Calculated properties

rhombohedral InGaPSb (R3m), lattice fixed to that of InGaAsSb; MACE-MPA-0 (machine-learned potential) (remark: without LO-TO splitting); highest optical phonon frequency at Γ 294 cm-1
hexagonal LuCdGe (P6_3/mmc), lattice fixed to that of LuAuGe; PBE; nearest-neighbor distance averaged over all atoms 2.756 Å; average distance from the Cd site to its 7 nearest neighbors 2.890 Å
monoclinic In2GaAlS6 (Cm); PBEsol (remark: doubtful); hole effective mass (harmonic mean over directions) 0.676 m₀
rhombohedral Zr2W2C3 (R3m), (0001) in-plane biaxial strain of +1%, no out-of-plane cell relaxation; PBEsol; near-Fermi-level density of states (DOS, window half-width ≈ 0.2 eV) 0.456 states/eV per atom; strain energy E_s 4.648 meV atom⁻¹; mean in-plane stress σ_∥ (positive = tensile) 5.795 GPa
tin monoxide, sheet; LDA (remark: doubtful: it relaxed to a cell whose proportions differ from the given one's by over 8%); ionization energy 5.46 eV
CdZn2Te3 (C2221); HSE06@PBE; calculated E_g 1.75 eV
tetragonal LaYAl2O6 (P4/mmm); PBE; unit cell dimension a 5.325 Å; cell parameter along the c axis 3.756 Å; mass per unit volume 5.889 g/cc; nearest-neighbor distance averaged over all atoms 2.034 Å
tetragonal manganese(II) oxide (P4_2/mmc); revPBE (remark: not the ground state); net magnetic moment μ 1.80 μ_B/atom
monoclinic In4GaBSb6 (Cm); LDA; formation energy per atom 0.08 eV per atom
Sc3In2N5 (I4/mmm); PBE (remark: doubtful); static dielectric constant 62.9
CsSnCl2Br (P4/mmm); PBEsol; volume per atom 35.5 Å3/atom
monoclinic Ni3Sn2Bi2 (Cm); r2SCAN; near-Fermi-level density of states (DOS, window half-width ≈ 0.2 eV) 0.479 states/eV per atom
TiSiO4 (C2), +1.5% uniaxial strain along [001]; r2SCAN; strain energy E_s 0.515 meV atom⁻¹; uniaxial stress (tension positive) 0.609 GPa
gamma-TaNO, uniaxially strained by +1.6% along [001]; MACE-MPA-0 (machine-learned potential); strain energy E_s 2.784 meV atom⁻¹; uniaxial stress (tension positive) 4.025 GPa
orthorhombic ordered Sn0.5Si0.5O2 (Cmmm); vdW-DF-cx; volume per atom 10.2 Å3/atom
trigonal Ta2VC3 (P-3m1), uniaxially strained by -2.4% along [0001]; PBEsol; calculated E_g 0.00 eV